Computed values

| formula | space group | case | theory | result |
|---|---|---|---|---|
| Zr6Ga2Al | - | (10-10) film, about 13 Å thick (on the ordered crystal's own axes), with In for the outermost Ga | DFT (PBEsol) | avg. NN distance r_NN 2.819 Å; vertical height h between the lowest and highest atoms 11.46 Å; nearest-neighbour distance from a substitution site to the rest of the slab 2.929 Å |
| AgCu2Al4(10-11) slab | R-3m, #166 | 12.0 Å film | DFT (r2SCAN) | avg. NN distance r_NN 2.602 Å; slab thickness between the outermost nuclei 11.76 Å; minimum nearest-neighbour distance 2.427 Å |
| Mg2Ir3Zn6 | - | (100) film, about 9 Å thick (on the ordered crystal's own axes), with In for the outermost Mg | DFT (PBEsol) | avg. NN distance r_NN 2.571 Å; vertical height h between the lowest and highest atoms 8.125 Å; nearest-neighbour distance from a substitution site to the rest of the slab 2.754 Å |
| RuRh3 | I4/mmm | (100) surface, 5.7 Å film | DFT (r2SCAN) | avg. NN distance r_NN 2.616 Å; slab thickness between the outermost nuclei 3.707 Å; minimum nearest-neighbour distance 2.602 Å |
| Sn3Ge5C2 | Imm2 | (100) surface, 7.7 Å film | DFT (r2SCAN) | avg. NN distance r_NN 2.278 Å; slab thickness between the outermost nuclei 7.202 Å; minimum nearest-neighbour distance 1.933 Å |
| MnMoP2(11-20) slab | P6_3/mmc, #194 | 4.8 Å film | DFT (PBEsol) | avg. NN distance r_NN 2.278 Å; slab thickness between the outermost nuclei 3.476 Å; minimum nearest-neighbour distance 2.159 Å |
| PdNiCu4(110) slab | P4/mmm, #123 | 9.4 Å film | DFT (r2SCAN) | avg. NN distance r_NN 2.446 Å; slab thickness between the outermost nuclei 7.930 Å; minimum nearest-neighbour distance 2.372 Å |
| SmNi2Ge2 | I4/mmm | (100) surface, 8.1 Å film | DFT (PBEsol) | avg. NN distance r_NN 2.437 Å; slab thickness between the outermost nuclei 6.430 Å; minimum nearest-neighbour distance 2.293 Å |
| Hf4CoAg | P4/mmm | (110) surface, 8.9 Å film | DFT (PBEsol) | avg. NN distance r_NN 2.703 Å; slab thickness between the outermost nuclei 6.594 Å; minimum nearest-neighbour distance 2.517 Å |
| Ag7Cu(110) slab | P4/mmm, #123 | 10.1 Å film | DFT (r2SCAN) | avg. NN distance r_NN 2.767 Å; slab thickness between the outermost nuclei 8.162 Å; minimum nearest-neighbour distance 2.561 Å |
| BaAgGaGe2(100) slab | I-4m2, #119 | 6.9 Å film | DFT (r2SCAN) | avg. NN distance r_NN 2.771 Å; slab thickness between the outermost nuclei 5.056 Å; minimum nearest-neighbour distance 2.536 Å |
| BaVAsO6(11-20) slab | P312, #149 | 10.0 Å film | hybrid DFT (HSE06) | avg. NN distance r_NN 1.795 Å; slab thickness between the outermost nuclei 9.969 Å; minimum nearest-neighbour distance 1.598 Å |